{"compound": "bare m-HfO2(-111) surface", "system": "C atom (in C9H17N2Zr; bonded to H, 2 C and Zr; one of 5 alike) of the adsorbed product of the step ZrCp(NMe2)3 → Zr(C5H5)(NMe2)2* + NMe2*, coverage 0.76 per nm²", "method": "r2SCAN+rVV10", "remark": "the product may have lower forms", "C–H bond length [Å]": 1.08, "shortest C-C bond distance [Å]": 1.41, "longest C-C bond distance [Å]": 1.42, "C–Zr bond length [Å]": 2.55, "perpendicular height above the outermost heavy atom of the adsorbate-free substrate [Å]": 2.9}
{"compound": "Si3N4(0001) (β phase, NH2: 6.0 nm⁻², NH: 6.0 nm⁻²)", "system": "C atom (in a molecule with no bond to the surface; bonded to 3 H and C; one of 4 alike) of intact adsorbed Si(OEt)4, coverage 0.67 per nm²", "method": "r2SCAN+rVV10", "C–H bond length [Å]": 1.09, "r(C-C) [Å]": 1.51, "perpendicular height above the outermost heavy atom of the adsorbate-free substrate [Å]": 3.9}
{"compound": "hydroxylated monoclinic ZrO2(-111) surface (4.5 bridging OH/nm²)", "system": "C atom (bonded to H and 2 C; one of 3 alike) of intact adsorbed HfCp(NMe2)3, coverage 0.75 per nm²", "method": "r2SCAN+rVV10", "remark": "partly dissociated, with a bond stretched by over 18%; at best metastable, as a reacted form is lower; a bond of the surface opens", "C–H bond length [Å]": 1.08, "shortest C-C bond distance [Å]": 1.40, "longest C-C bond distance [Å]": 1.42, "perpendicular height above the outermost heavy atom of the adsorbate-free substrate [Å]": 2.5}
{"compound": "adsorbate-free W (110) facet", "system": "C atom (bonded to H and 2 C, and to W of the surface; C-C 1.49 to 1.50 Å, C-surface W 2.36 Å) of intact adsorbed RuCp2, coverage 0.88 per nm²", "method": "r2SCAN+rVV10", "remark": "partly dissociated, with a bond stretched by over 18%", "C–H bond length [Å]": 1.09, "perpendicular height above the outermost heavy atom of the adsorbate-free substrate [Å]": 2.0}